Simulation summary

With HSE06+D3(BJ), we obtain for Ti2Pt3S3Se7 in P3m1 (at 3 GPa) an average DOS within approximately ±0.4 eV of the Fermi level of 0.141 states/eV per atom.
Calculations on ReSTe in Cm with DFT-r2SCAN yield an average DOS within approximately ±0.4 eV of the Fermi level of 0.287 states/eV per atom.
With WC, we obtain for Nb7Co6 in R-3m an average DOS within approximately ±0.4 eV of the Fermi level of 1.099 states/eV per atom.
With DFT-r2SCAN, we obtain for Fe6CoPd2Ni3 in P4mm an average DOS within approximately ±0.4 eV of the Fermi level of 0.674 states/eV per atom, a spin polarization ratio near the Fermi energy of -58.89 % and a highest spin magnetic moment among all atomic sites of 3.082 Bohr magnetons.
With mBEEF, we obtain for WTa3Te8 in P-6m2 an average DOS within approximately ±0.4 eV of the Fermi level of 0.558 states/eV per atom.
With DFT (LDA), we obtain for Zr3Bi2As in Cmcm an average DOS within approximately ±0.4 eV of the Fermi level of 0.581 states/eV per atom.
Calculations on Mo5Ni6Al in Immm (on the lattice of Fe5Ni6Al) with TM yield an average DOS within approximately ±0.4 eV of the Fermi level of 0.800 states/eV per atom.
Calculations on Sc8Fe3RuPd4 in I4/mmm (at 12 GPa) with TM yield an average DOS within approximately ±0.4 eV of the Fermi level of 0.337 states/eV per atom.
With DFT-HSE06, we obtain for Ta8Co2AlGa in P422 (-1% biaxial strain in the (001) plane) an average DOS within approximately ±0.4 eV of the Fermi level of 0.560 states/eV per atom, an E(ε) − E(0) of 4.692 meV per atom and a mean in-plane stress σ∥ (positive = tensile) of -4.654 GPa.
Calculations on C14 Nb2Co3Si with SOGGA yield an average DOS within approximately ±0.4 eV of the Fermi level of 1.108 states/eV per atom.
Calculations on Ba2SrFe3O9 in P-3m1 (+1.5% shear strain between [11-20] and [1-100]) with DFT-HSE06 (remark: doubtful: the cells may differ in a second way, such as a distortion that only some of them made, so their differences needn't come from the stated change) yield an average DOS within approximately ±0.4 eV of the Fermi level of 0.075 states/eV per atom, a spin polarization ratio near the Fermi energy of 98.30 % and a highest spin magnetic moment among all atomic sites of 3.635 Bohr magnetons.
Calculations on HfFe4Al8 in I4/mmm (at 2.5 GPa) with DFT-r2SCAN yield an average DOS within approximately ±0.4 eV of the Fermi level of 0.424 states/eV per atom, a spin polarization ratio near the Fermi energy of -23.55 % and a highest spin magnetic moment among all atomic sites of 1.792 Bohr magnetons.
Calculations on Co5Al7 in Amm2 (+3% shear strain between [100] and [010]) with DFT-HSE06 (remark: doubtful: the cells may be in different spin or electronic states, so their differences needn't come from the stated change) yield an average DOS within approximately ±0.4 eV of the Fermi level of 0.282 states/eV per atom, a spin polarization ratio near the Fermi energy of -19.17 % and a highest spin magnetic moment among all atomic sites of 1.567 Bohr magnetons.
With PBEsol+SOC, we obtain for TaNb2MoCo8 in P3m1 (at 2.5 GPa) an average DOS within approximately ±0.4 eV of the Fermi level of 1.494 states/eV per atom, a highest spin magnetic moment among all atomic sites of 0.315 Bohr magnetons and a magnitude of the largest atomic orbital magnetic moment of 0.023 Bohr magnetons.
With HSE12s, we obtain for Fe5Ni6Si in C2/m an average DOS within approximately ±0.4 eV of the Fermi level of 0.257 states/eV per atom, a spin polarization ratio near the Fermi energy of -17.11 % and a highest spin magnetic moment among all atomic sites of 3.523 Bohr magnetons.
With v2-sregTM, we obtain for C10H6As4O4 in Fmmm an average DOS within approximately ±0.4 eV of the Fermi level of 0.058 states/eV per atom.
With DFT-PBEsol, we obtain for Ni2GeS4 in Fd-3m (-3% biaxial strain in the (001) plane) an average DOS within approximately ±0.4 eV of the Fermi level of 0.629 states/eV per atom and a mean in-plane stress σ∥ (positive = tensile) of -1.183 GPa.
With SCAN+rVV10, we obtain for CdFe3N4 in Pc an average DOS within approximately ±0.4 eV of the Fermi level of 0.575 states/eV per atom.
With DFT-PBEsol, we obtain for URuB4 in Cmmm (+3% uniaxial strain along [001]) an average DOS within approximately ±0.4 eV of the Fermi level of 0.962 states/eV per atom, an E(ε) − E(0) of 10.12 meV per atom and an applied uniaxial stress (σ > 0 for tension) of 10.79 GPa.
Calculations on Ti4Nb4Mo4CoCu3 in P-43m with DFT-PBEsol yield an average DOS within approximately ±0.4 eV of the Fermi level of 0.893 states/eV per atom, a spin polarization ratio near the Fermi energy of -0.32 % and a highest spin magnetic moment among all atomic sites of 0.793 Bohr magnetons.
With DFT-r2SCAN, we obtain for Pt2Al in Pmma (+3% biaxial strain in the (001) plane) an average DOS within approximately ±0.4 eV of the Fermi level of 0.266 states/eV per atom, an E(ε) − E(0) of 28.90 meV per atom and a mean in-plane stress σ∥ (positive = tensile) of 9.944 GPa.
With r2SCAN+rVV10, we obtain for Nb2W2S5Se3 in P3m1 (at 3 GPa) an average DOS within approximately ±0.4 eV of the Fermi level of 0.428 states/eV per atom.
Calculations on ZrSeTe in P1 with DFT (LDA) yield an average DOS within approximately ±0.4 eV of the Fermi level of 0.245 states/eV per atom.
Calculations on IrCr2PO8 in Cmmm with DFT-r2SCAN (remark: doubtful) yield an average DOS within approximately ±0.4 eV of the Fermi level of 0.218 states/eV per atom, a spin polarization ratio near the Fermi energy of 86.47 % and a highest spin magnetic moment among all atomic sites of 2.604 Bohr magnetons.